Computed values

VMo3P4 [Pmm2], +3% strain along the [001] axis, no transverse cell relaxation by DFT (LDA) → density of states within about 0.2 eV of the Fermi energy 0.585 states/eV per atom
WNi2Al [Fm-3m] by DFT-r2SCAN → density of states within about 0.2 eV of the Fermi energy 0.594 states/eV per atom
WReO6 [P4/mmm] by DFT-PBE → density of states within about 0.2 eV of the Fermi energy 0.166 states/eV per atom
Ga3P2As [P-3m1] by r2SCAN+D3(BJ) → density of states within about 0.2 eV of the Fermi energy 0.413 states/eV per atom
VTiTaC3 [I4mm], -0.8% biaxial strain in the (001) plane by DFT-PBEsol → density of states within about 0.2 eV of the Fermi energy 0.429 states/eV per atom, strain energy E_s 3.127 meV/atom, mean in-plane normal stress in the tension-positive convention -6.326 GPa
BePbSeS [Pmm2] by DFT (LDA) → density of states within about 0.2 eV of the Fermi energy 0.095 states/eV per atom
ordered TiTa0.5Nb0.5W2 [P2/m], uniaxially strained by +1.5% along [100] by SCAN → density of states within about 0.2 eV of the Fermi energy 1.044 states/eV per atom
BaAu5 [P6/mmm] by r2SCAN+D3(BJ) → density of states within about 0.2 eV of the Fermi energy 0.470 states/eV per atom
FeNiTe2 [P-3m1], -4.5% isotropic strain within the (10-10) plane by DFT (LDA) → density of states within about 0.2 eV of the Fermi energy 0.922 states/eV per atom, average electron speed at the Fermi level 3.078 10⁵ m/s, strain energy E_s 51.19 meV/atom, mean in-plane normal stress in the tension-positive convention -11.40 GPa
MoReS2Se2 [P-6m2], (0001) biaxial strain, ε_∥ = +1%, ε_⊥ = 0 by DFT-PBE → density of states within about 0.2 eV of the Fermi energy 0.560 states/eV per atom
TiWTaC3 [P3m1] by DFT-PBE → density of states within about 0.2 eV of the Fermi energy 0.343 states/eV per atom
Pt2Au2CdGe [P-6m2] by DFT-r2SCAN → density of states within about 0.2 eV of the Fermi energy 0.373 states/eV per atom